When adsorbed atomic H on the (111) surface of Co (Fm-3m) (unreconstructed, with the B step (close-packed, with a triangular microfacet), on the vicinal (332) surface with terraces 11.3 Å wide, one H per 7.3 Å of step, with H at the step, in an hcp hollow, bonded to 2 Co of the terrace and 1 Co of the step's edge) is calculated with RPBE on rescaled PBEsol geometries (remark: not checked against measurements), the energy relative to the most stable terrace site is 0.07 eV. When Br atom adsorption on the (111) surface of cubic Cu (Fm-3m) (unreconstructed vicinal (557) surface with A-type steps (close-packed, square microfacet), terrace width 12.4 Å, one Br per 7.6 Å of step length, Br in the hcp hollow site at the terrace center, bound to 3 terrace Cu atoms) is calculated with RPBE on rescaled PBEsol geometries (remark: not checked against measurements), the energy relative to the most stable terrace site is 0.03 eV. We ran RPBE on rescaled PBEsol geometries on C atom adsorption on the (111) surface of cubic Rh (Fm-3m) (unreconstructed vicinal (332), close-packed B-type steps (triangular microfacet), terrace width 12.3 Å, one C per 8.0 Å of step length, C at a step site bound to 1 step-edge, 1 terrace and 2 step-foot Rh) (remark: not checked against measurements; a single point with large forces left, so relaxing it would change the energy) and found that its energy relative to the most stable terrace site is -0.26 eV. We ran DFT (PBEsol) on C atom adsorption on the (111) surface of cubic Ir (Fm-3m) (unreconstructed vicinal (332), close-packed B-type steps (triangular microfacet), terrace width 12.5 Å, one C per 8.1 Å of step length, C at a step site bound to 1 step-edge, 1 terrace and 2 step-foot Ir) (remark: not checked against measurements) and found that its energy relative to the most stable terrace site is -0.19 eV.